Calculated properties

CaZnBr<sub>2</sub> (space group R-3m); DFT-HSE06; theoretical smallest direct gap 3.339 eV